monoclinic AlLaN2 (P21/c, No. 14) | G0W0@r2SCAN | calculated E_g,dir − E_g (G0W0, no excitonic effects) 0.13 eV
trigonal N3ScZr2 (P-3m1, No. 164) | r2SCAN | phonon-limited resistivity at room temperature along the most conductive direction (r2SCAN) 15.53 μΩ·cm | r2SCAN electrical resistivity anisotropy ratio (max/min) 1.37 | ρ_ph(77 K) from Ziman's resistivity formula 1.28 μΩ·cm | phonon-limited temperature coefficient of resistivity α (r2SCAN, 300 K) 0.446 % per K | Drude mean free time of electrons at room temperature from the r2SCAN functional 6.6 fs | plasma energy ħω_p (r2SCAN) 6.61 eV
orthorhombic LaOSe(111) (Cmce, No. 64) | r2SCAN | specific surface energy 0.7 J m⁻²
hexagonal As3BCa2Th3 (P63/mcm, No. 193) | r2SCAN | K_0 72 GPa
orthorhombic B2BeC2 (Pmmn, No. 59), temperature: 300 | Boltzmann equation in PET-MAD, on a structure that the potential relaxed and DFT didn't | mean phonon thermal conductivity κ_ph at room temperature from the Peierls-Boltzmann equation with a learned interatomic potential 139.24 W/m-K | MLIP-BTE lattice thermal conductivity κ_L in the best-conducting direction at room temperature 196.77 W/m-K | LTC in the most thermally resistive direction at room temperature from the phonon Boltzmann equation with MLIP force constants 48.45 W/m-K | MLIP-based Boltzmann-transport lattice thermal conductivity anisotropy (highest/lowest direction) at room temperature 4.06 | directionally averaged lattice thermal conductivity κ_L of the isotopically pure crystal at room temperature from the phonon BTE with an ML potential 148.20 W/m-K | MLIP-BTE average phonon linewidth normalized by frequency at room temperature 0.41 %
orthorhombic GeMnO4 (Cmmm, No. 65) | r2SCAN, Reuss's bound at 300 K | bulk modulus in the Reuss approximation at room temperature from the r2SCAN meta-GGA 239.5 GPa
HfTa3Ge4As4 (P4mm) | r2SCAN | K_0 147 GPa
rhombohedral ClCsRb (R3m, No. 160) | vdW-DF3-opt2 | theoretical density 2.54 g/cm^3 | E_hull (compound itself excluded from the hull) 85 meV per atom | electronic DOS g(E_F) 0.38 per eV per atom
Zr2Pd3Hg (P4mm) | r2SCAN | theoretical density 10.75 g/cm^3 | E_hull (compound itself excluded from the hull) -26 meV per atom | electronic DOS g(E_F) 0.47 per eV per atom
monoclinic OSc2Se2 (C2/m, No. 12) | r2SCAN+rVV10, harmonic | lowest zone-center optical phonon frequency from r2SCAN (imaginary modes shown as negative) 63 1/cm | highest Γ-point phonon frequency without LO-TO splitting (r2SCAN) 593 1/cm | r2SCAN minimum phonon frequency ω_min over cell-doubling modes (< 0 if imaginary) 30 1/cm | largest imaginary phonon frequency (r2SCAN, given as negative, 0 if none) 0 1/cm | maximum phonon energy ħω_max (r²SCAN) 662 1/cm | first moment of the normalized r2SCAN phonon density of states 231 1/cm
rhombohedral F6GeIn (R-3, No. 148) | r2SCAN+rVV10 | K_0 29 GPa
rhombohedral GaI6Sb (R-3, No. 148) | HSE06+D3 | volume per atom 40 Å³ per atom
tetragonal GeTe3 (P4/mmm, No. 123) | r2SCAN+rVV10 | a-axis plasma frequency 7.96 eV | b-axis plasma frequency 7.96 eV | c-axis plasma frequency 8.13 eV | max. eigenvalue of the ω_p tensor 8.13 eV
cubic ErH6Mn2 (F-43m, No. 216) | r2SCAN | K_0 101 GPa
orthorhombic CuHfSi(001) (Pnma, No. 62) | r2SCAN | electron work function 4.6 eV
tetragonal La2NiO4 (P42/ncm, No. 138) | r2SCAN+U (remark: without LO-TO splitting) | highest-frequency Γ mode without LO–TO splitting 687 1/cm